Simulation summary

HSE06 (partly with r2SCAN force constants) + T-matrix and Boltzmann transport predicts that Nb replacing C (Nb_C) in 3C-silicon carbide (charge state +3, off-site Nb (interstitial–vacancy-like), free-carrier scattering neglected, defect concentration 1×10²⁰ cm⁻³) (remark: the same calculation in r2SCAN missed its lab check on dopants that give free carriers) has an average defect scattering rate of 2 THz phonons from mass contrast alone of 0.67 ns⁻¹, an average defect scattering rate of 3 THz phonons from mass contrast alone of 4.8 ns⁻¹, an average defect scattering rate of 4 THz phonons from mass contrast alone of 28 ns⁻¹, an average defect scattering rate of 6 THz phonons from mass contrast alone of 340 ns⁻¹, an average defect scattering rate of 8 THz phonons from mass contrast alone of 98 ns⁻¹ and an average defect scattering rate of 12 THz phonons from mass contrast alone of 66 ns⁻¹.